Calculations on a Se_O center in polar orthorhombic ZrO₂ (substitutional site 4a, first coordination shell 3 × Zr and 1 × O, average site-to-neighbour distance 2.23 Å) with DFT-r2SCAN yield a d_NN(Se–O) at q = +4 of 1.80 angstrom, a displacement of Se from the lattice site in charge state +4 of 1.20 angstrom, a d_NN(Se–O) at q = +2 of 1.88 angstrom, a displacement of Se from the lattice site in charge state +2 of 0.18 angstrom, a d_NN(Se–Zr) at q = 0 of 2.43 angstrom and a displacement of Se from the lattice site in charge state 0 of 0.48 angstrom.
Calculations on a Se_O center in β-Ga₂O₃ in C2/m (Wyckoff position 4i, 3-fold coordinated by Ga, average bond length 1.91 Å) with DFT-r2SCAN (remark: this charge state isn't settled) yield a d_NN(Se–O) at q = +6 of 1.72 angstrom, a displacement of Se from the lattice site in charge state +6 of 1.65 angstrom, a d_NN(Se–O) at q = +4 of 1.80 angstrom, a displacement of Se from the lattice site in charge state +4 of 0.82 angstrom, a d_NN(Se–O) at q = +2 of 1.86 angstrom and a displacement of Se from the lattice site in charge state +2 of 0.63 angstrom.
With DD-RSH-CAM, we obtain for Se on O's site in hexagonal La2O3 in P-3m1 (on the 1a site with 6 La + 6 O neighbours at a mean 2.94 Å) (remark: this charge state isn't settled) a d_NN(Se–O) at q = +6 of 1.67 angstrom, a displacement of Se from the lattice site in charge state +6 of 0.13 angstrom, a d_NN(Se–O) at q = +2 of 1.82 angstrom, a displacement of Se from the lattice site in charge state +2 of 0.03 angstrom, a d_NN(Se–La) at q = 0 of 2.91 angstrom and a displacement of Se from the lattice site in charge state 0 of 0.00 angstrom.